First-principles data

Task: estimate the rev-vdW-DF2 result for the band of the antisymmetric C-H stretch of CH3 bonded to Al (2 modes per cell) at the reacting site after the step AlHMe2 → AlMe2* + H* on pristine Mo(110) (computational cell 1.1 nm² in area) (remark: the product may have lower forms).
Answer: average interatomic distance in the bonds that stretch 1.103 Å

Q: What does PBEsol give for the band of the antisymmetric N-C stretch of CH3 bonded to N (mixed with the rock of CH3 bonded to N; the higher in wavenumber of 2 such; 4 modes per cell) at the reacting site after the step Ta(NMe2)5 → Ta(NMe2)4* + NMe2* on pristine Ru(0001) (computational cell 1.0 nm² in area) (remark: another conformer than in r2SCAN+rVV10; the product may have lower forms)?
A: The average interatomic distance in the bonds that stretch is 1.449 Å.

Q: What does PBEsol give for the band of the Si-O stretch of O bonded to Ru and Si (the lower in wavenumber of 2 such; one mode per cell) at the reacting site after the step O-H* + O-Ru(EtCp)* → (O)2Ru* + EtCpH (earlier: Ru(EtCp)(dmpd) binds at O-H and loses dmpd as Hdmpd; dmpd = 2,4-dimethylpentadienyl) on a-SiO$_{2}$ surface at a coverage of 4.1 OH/nm² (computational cell 1.5 nm² in area) (remark: one small patch, and a learned potential made the glass; the product may have lower forms)?
A: The average interatomic distance in the bonds that stretch is 1.622 Å.

Q: What does rev-vdW-DF2 give for the band of the Si-C stretch of CH3 bonded to Si (mixed with the wag of SiH2 bonded to C and Si; one mode per cell) at the reacting site after the step SiH3CH3(g) → SiH2CH3* + H* (at the two atoms of one dimer (bare Si and bare Si)) on clean Si$_{0.25}$Ge$_{0.75}$(001)-2×1 (computational cell 2.5 nm² in area) (remark: the product may have lower forms)?
A: The average interatomic distance in the bonds that stretch is 1.884 Å.

Q: What does r2SCAN+rVV10 give for the band of the symmetric Cu-N stretch of N bonded to two C and two Cu (mixed with the motion of the slab's own bonds; one mode per cell) at the reacting site after the step SiMe3(NMe2) → SiMe3* + NMe2* on pristine Cu(100) (computational cell 1.0 nm² in area) (remark: the product may have lower forms)?
A: The average interatomic distance in the bonds that stretch is 1.992 Å, the Cartesian interatomic force constant along the bond is 5.2 eV/Å² and the contribution of the assigned motion to the band is 37 %.

Task: estimate the PBEsol result for the band of the Si-N stretch of NH2 bonded to Si (2 modes per cell) at the reacting site before the step N-H* + SiMe2(NMe2)2 → N-SiMe(NMe2)2* + CH4 on (0001) surface of β-Si$_{3}$N$_{4}$ bearing 6.0 NH$_{2}$ and 6.0 NH per square nanometer (computational cell 1.5 nm² in area).
Answer: average interatomic distance in the bonds that stretch 1.732 Å

Task: estimate the PBEsol result for the band of the Hf-F stretch of F bonded to two Hf (mixed with the skeletal bend at Hf bonded to four F and three O; skeletal bend at Hf bonded to three F and four O; the lower in wavenumber of 2 such; 3 modes per cell) on fluorinated monoclinic HfO2(-111), with 18.3 F per nm² (1.3 nm² cell).
Answer: average interatomic distance in the bonds that stretch 2.294 Å

Q: What does rev-vdW-DF2 give for the band of the Mo-O stretch of O bonded to Mo and Ti (mixed with the symmetric Mo-O stretch of O bonded to Mo and two Ti; one mode per cell) at the reacting site after the step MoO2Cl2 → MoO2Cl* + Cl* on rutile-phase TiO$_{2}$(110), clean (computational cell 1.1 nm² in area) (remark: the product may have lower forms)?
A: The average interatomic distance in the bonds that stretch is 1.830 Å.

Q: What does rev-vdW-DF2 give for the band of the symmetric Co-Mo stretch of Mo bonded to Cl, four Co and two O (mixed with the motion of the slab's own bonds; one mode per cell) at the reacting site after the step MoO2Cl2 → MoO2Cl* + Cl* on bare Co(0001) (0.8 nm² cell) (remark: the product may have lower forms)?
A: The average interatomic distance in the bonds that stretch is 2.314 Å.

Q: What does PBEsol give for the band of the In-O stretch of O bonded to two Ga and In (mixed with the Ga-O stretch of O bonded to two Ga and In; skeletal bend at Ga bonded to five O; one mode per cell) at the reacting site before the step O-GaMe2* + H2O → O-GaMe(OH)* + CH4 (earlier: GaMe3 binds at O-H and loses Me as CH4) on amorphous InGaZnO4 with 6.9 OH per nm² (1.2 nm² cell) (remark: one small patch, and a learned potential made the glass)?
A: The average interatomic distance in the bonds that stretch is 2.075 Å.

Q: What does r2SCAN+rVV10 give for the band of the Si-As stretch of AsH2 bonded to Si (mixed with the motion of the slab's own bonds; one mode per cell) at the reacting site after the step AsH3(g) → AsH2* + H* (at the two atoms of one dimer (bare Si and bare Sn)) on adsorbate-free Si(001)-(2x1) (computational cell 2.4 nm² in area) (remark: the product may have lower forms)?
A: The average interatomic distance in the bonds that stretch is 2.380 Å and the Cartesian interatomic force constant along the bond is 8.2 eV/Å².

Task: estimate the PBEsol result for the band of the Y-O stretch of O bonded to Mo and Y (mixed with the Mo-Cl stretch of Cl bonded to Mo; one mode per cell) at the reacting site after the step O-H* + MoO2Cl2 → O-MoO2Cl* + HCl on hydroxylated bixbyite-type Y$_{2}$O$_{3}$(111) (3.1 bridging OH nm⁻²) (computational cell 1.9 nm² in area) (remark: the product may have lower forms).
Answer: average interatomic distance in the bonds that stretch 2.411 Å

Task: estimate the PBEsol result for the band of the antisymmetric As-H stretch of AsH2 bonded to Ge (one mode per cell) at the reacting site after the step AsH3(g) → AsH2* + H* (at the two atoms of one dimer (bare Ge and bare Ge)) on adsorbate-free Ge(001)-(2x1) (computational cell 2.6 nm² in area) (remark: the product may have lower forms).
Answer: average interatomic distance in the bonds that stretch 1.537 Å

Q: What does PBEsol give for the band of the symmetric Pt-C stretch of CH3 bonded to Pt (one mode per cell) at the reacting site after the step Pt(MeCp)Me3 → C9H15Pt* + H* (Pt(MeCp)Me3 dissociates at a C-H bond of the ring's methyl) on pristine Ir(111) (computational cell 1.0 nm² in area) (remark: the product may have lower forms)?
A: The average interatomic distance in the bonds that stretch is 2.040 Å.

Q: What does r2SCAN+rVV10 give for the band of the O-H stretch of hydrogen-bonded OH bonded to two Al (2 modes per cell) at the reacting site after the step O-SiMe3* + TiCl4 → O-TiCl3* + SiMe3Cl (earlier: SiMe3(NMe2) binds at O-H and loses NMe2 as HNMe2) on hydroxylated α-Al$_{2}$O$_{3}$(0001) surface with 15.3 bridging OH groups per nm² (computational cell 1.4 nm² in area) (remark: the product may have lower forms)?
A: The average interatomic distance in the bonds that stretch is 0.963 Å, the Cartesian interatomic force constant along the bond is 47.3 eV/Å² and the H···Cl/O H-bond length is 2.11 Å.